Simulation summary

With HISS, we obtain for PdIrGe (P63mc, #186) a calculated Eg of 0.00 eV. Calculations on ordered Si0.5Ge0.5O2 (P1, #1) (at 6 GPa) with GLLB-SC yield a calculated Eg of 7.82 eV. Calculations on Na2CuPS4 (I-42m, #121) with HSEsol yield a calculated Eg of 2.59 eV. Calculations on ordered WGe0.25Si1.75 (Pmm2, #25) with DFT (PBEsol) yield a calculated Eg of 0.00 eV. With hybrid DFT (HSE06), we obtain for Zr2VFe3 (R-3m, #166) (at 16 GPa) (remark: doubtful) a calculated Eg of 0.00 eV. With SCAN+rVV10, we obtain for BaLa2SnO6 (R3, #146) a calculated Eg of 3.74 eV. Calculations on AgAuTe2 (C2/m) with hybrid DFT (HSE06) yield a calculated Eg of 0.00 eV. With LC-ωPBE, we obtain for SrAlGaGe2O8 (P3) a calculated Eg of 10.99 eV. With r2SCAN+D4, we obtain for MgCd2ZnSe4 (R3m) a calculated Eg of 1.41 eV. Calculations on BaRu2GeAs (I4mm, #107) with hybrid DFT (HSE06) yield a calculated Eg of 0.00 eV. Calculations on Ag2CdO4 (I41/a) with PBE0 yield a calculated Eg of 2.82 eV. With r2SCAN+D3(BJ)+SOC, we obtain for CdHgMg5S7 (R3m) a calculated Eg of 1.70 eV. With HSE06+D3(BJ), we obtain for HfSe2Cl2 (P-1, #2) a calculated Eg of 2.28 eV. With HSEsol, we obtain for ZrHfNiSi3 (Amm2, #38) a calculated Eg of 0.00 eV. With HISS, we obtain for Mg2Pb4Se5Te (P3m1, #156) a calculated Eg of 1.55 eV. Calculations on SnCdS2 (P4/mmm, #123) with hybrid DFT (HSE06) yield a calculated Eg of 0.00 eV.